Calculated properties

Calculations on WAl6 (Cmcm) with r2SCAN+rVV10 yield a modulus of rigidity of 57 GPa and a modulus of elasticity of 145 GPa.

Calculations on CuAg (P4/mmm) with r2SCAN meta-GGA yield a modulus of rigidity of 38 GPa and a modulus of elasticity of 104 GPa.

With r2SCAN meta-GGA, we obtain for KAuHg (C2/m) a modulus of rigidity of 12 GPa and a modulus of elasticity of 31 GPa.

Calculations on RuTaO4 (I41md) with r2SCAN meta-GGA yield a modulus of rigidity of 99 GPa and a modulus of elasticity of 264 GPa.

Calculations on ThIrPt2B (P4mm) with r2SCAN meta-GGA yield a modulus of rigidity of 72 GPa and a modulus of elasticity of 194 GPa.

With r2SCAN+rVV10, we obtain for Rb3I2Br (Immm) a modulus of rigidity of 6 GPa and a modulus of elasticity of 17 GPa.

Calculations on Zr4C2O (C2/m) with r2SCAN meta-GGA yield a modulus of rigidity of 112 GPa and a modulus of elasticity of 276 GPa.

With r2SCAN+rVV10, we obtain for LiSn2As3 (Cc) a modulus of rigidity of 21 GPa and a modulus of elasticity of 54 GPa.

Calculations on V3GeN (Cmcm) with r2SCAN meta-GGA yield a modulus of rigidity of 84 GPa and a modulus of elasticity of 223 GPa.

With r2SCAN meta-GGA, we obtain for Ag4HgSi2S7 (Cc) a modulus of rigidity of 15 GPa and a modulus of elasticity of 40 GPa.

With r2SCAN meta-GGA, we obtain for YAl31C16Se8S8 (P1) a modulus of rigidity of 64 GPa and a modulus of elasticity of 162 GPa.

With r2SCAN meta-GGA, we obtain for Cu2ZnSiTe2S2 (C2) a modulus of rigidity of 32 GPa and a modulus of elasticity of 83 GPa.

With r2SCAN meta-GGA, we obtain for Th2HgPb5 (Pbam) a modulus of rigidity of 23 GPa and a modulus of elasticity of 62 GPa.

Calculations on Th5AsSe4 (Immm) with DFT (PBEsol) yield a modulus of rigidity of 32 GPa and a modulus of elasticity of 89 GPa.

With r2SCAN meta-GGA, we obtain for Hf4TaC5 (R-3m) a modulus of rigidity of 209 GPa and a modulus of elasticity of 497 GPa.

Calculations on Li5Ni3Mn2O10 (P-1) with r2SCAN+U yield a modulus of rigidity of 81 GPa and a modulus of elasticity of 202 GPa.